{"formula": "diamond cubic Si", "case": "Ge on a lattice site paired with an interstitial F atom (Ge_Si–Fᵢ), charge +1, C1 but nearly Cs symmetry", "xc": "HSE06 at r2SCAN's lattice", "mean bond length d_F–Si from the defect F to its 2 nearest Si atoms (64-atom host supercell, 1×1×1 k-mesh) [Å]": 1.741}
{"formula": "low-density a-InGaZnO₄ model with ρ = 4.75 g·cm⁻³", "case": "O atom (bonded to 2 In and 1 Ga at 1.91 to 2.12 Å), defect-free, quenched sample 8", "xc": "HSE06 on r2SCAN geometries", "remark": "such values missed their lab check; a learned potential made the glass", "electric quadrupole coupling constant C_Q of the O-17 nucleus [MHz]": 6.15}